| Formula | System | Theory | Remark | Result |
|---|---|---|---|---|
| free-standing (011) slab of polar orthorhombic (Pca21) ZrO₂ with 6 cation layers | polar axis [001], coverage of 3 H₂O per 38 Å² on each face, with 1 H⁺ per 38 Å² shifted from the positive face to the negative face | r2SCAN+rVV10 | not checked against measurements; rough, as the bare film leaves this phase | change in total energy per cell when the adsorbate-free film takes up H₂O (negative if stabilizing) -7.479 eV |
| free-standing (001) slab of polar orthorhombic (Pca21) HfO₂ with 6 cation layers | polar axis along c, NH substituted for O, 2 per face per 26 Å² cell, face polarity as cut | one-shot HSE06 on r2SCAN+rVV10 orbitals and geometries | not checked against measurements; the film left that phase as it relaxed, and what it became depends on the search; rough, as the bare film leaves this phase | ΔE per O → NH substitution vs. the bare slab (NH₃ in, H₂O out, negative if favorable) 0.994 eV |